Calculated properties

compound, space group, method, enthalpy of formation [eV per atom], measured
alpha-Fe₂O₃, -, GGA-PBE, -1.02, formation enthalpy = -822 kJ/mol (hematite)
erbium vanadium oxide (ErVO₄), #88, r²SCAN, -3.30, -